| compound | space group | system | theory | remark | result |
|---|---|---|---|---|---|
| Ba2SeO5(100) surface | I4mm, no. 107 | 2 O termination above Ba2SeO | DFT-r2SCAN | - | filled surface states above valence top 0.26 eV; tensile surface stress averaged over directions 0.3 N/m |
| rutile SnO2 | P42/mnm, no. 136 | Sn-site Si | DD-RSH-CAM | - | emission width at 300 K (electron capture at charge +1) 0.75 eV |
| sinoite (Si2ON2) | - | Si-site Ti, under the most favorable growth conditions for the defect | r2SCAN with HSE06 band edges | - | formation energy with Fermi level at valence band top (charge 0) 1.42 eV; formation energy with Fermi level at valence band top (charge -1) 6.08 eV; formation energy with Fermi level at valence band top (charge -3) 18.53 eV; formation energy with Fermi level at valence band top (charge -4) 26.09 eV |
| palmierite-type Sr3V2O8 | - | neutral O monovacancy, Wyckoff position 6c at (0, 0, 0.32), O-rich limit | DFT-r2SCAN | - | defect formation energy 5.37 eV |
| ordered Mg0.5Zn0.5Se | P3m1, no. 156 | Zn-site Al, under the most favorable growth conditions for the defect | r2SCAN+rVV10 with HSE06 band edges | - | formation energy with Fermi level at valence band top (charge +1) -1.81 eV; formation energy with Fermi level at valence band top (charge 0) 0.93 eV |
| cotunnite-type CaH2 | Pnma | Na on Ca's site | r2SCAN with HSE06 band edges | - | transition level above valence band (+1/-1) 1.39 eV; transition level below conduction band (+1/-1) 2.66 eV |
| BaCrP2O7 | P-1 | (010) surface, ending in 2 O over Cr | r2SCAN+U | - | surface energy 0.25 J/m2 |
| Gd2SiO5 | C2/c, no. 15 | neutral Gd monovacancy, 8f site at (0.04, 0.25, 0.46), Gd-rich conditions | DFT-r2SCAN | - | unrelaxed formation energy 16.03 eV; change of net moment 6 μB |
| Sr2GaSbO6(100) surface | Fm-3m, no. 225 | GaSbO4 termination above Sr2O2, from the bulk band edges | DFT-r2SCAN | - | electron affinity 4.16 eV |
| TiSiO4 | F-43m | (100) surface, ending in half a plane of O over Si, from the bulk band edges | DFT-HSE06 | - | electron affinity 3.10 eV |
| β-Ga2O3 | C2/m | Be on Ga's site next to a vacancy of Ga | DFT-HSE06 | Be_Ga–v_Ga(0) can rearrange into a lower defect; Be_Ga–v_Ga can rearrange into a lower defect | metastable transition level above valence band (0/-1) 1.72 eV; metastable transition level below conduction band (0/-1) 2.46 eV |
| Cu3FeS4(101) surface | I-42m, no. 121 | half a layer of Cu termination above S, Cu, S and Fe | DFT-r2SCAN | - | surface energy 0.63 J/m2 |
| Mg5CdO6 | C2/m | F on O's site, site 8j at 0.24 0.18 0.24, in the growth that favours it most | r2SCAN with HSE06 band edges | further charges may be stable | formation energy with Fermi level at valence band top (charge +1) -1.78 eV; formation energy with Fermi level at valence band top (charge -1) 7.93 eV |
| polar orthorhombic HfO2 | Pca21, no. 29 | diffusion of O-site F via O vacancies, q=+3 | DFT-r2SCAN | The guest and the vacancy have formal charges of one sign, so they may repel, and be kept together only by the definition | migration barrier (along [0 0 1]) 0.61 eV; top of the highest hop in which the guest moves 0.61 eV; upper bound on the migration barrier (within the (0 1 0) plane) 0.88 eV; upper bound on the migration barrier (in all three dimensions) 1.12 eV |
| Mg2SnSiAs4 | I-4 | C on As's site | r2SCAN+rVV10 with HSE06 band edges | further charges may be stable | unpaired electrons (charge 0) 1; unpaired electrons (charge -1) 0.00 |
| InGaZnO4 | P2/m, no. 10 | O-site N complexed with an interstitial H atom, atomically ordered alloy | PBE0 | N_O–H_i(+5) may not be converged; N_O(+4) may not be converged | binding energy (positive if they attract) (N_O(+4) + H_i(+1) → N_O–H_i(+5)) -1.48 eV |